DFT results

[LAK on r²SCAN geometries] amorphous InGaZnO4 generated with a cooling rate of 270 K/ps, O atom (bonded to 2 In and 1 Ga; 3.96 Å from the defect) at interstitial H (charge -1; as H on metal; nearest metals Ga at 1.6 Å, Ga at 2.2 Å, In at 2.2 Å, Ga at 2.8 Å and Zn at 3.0 Å) (remark: such values missed their lab check; a learned potential made the glass; usually not the lowest form at this charge): C_Q(¹⁷O) = 4.42 MHz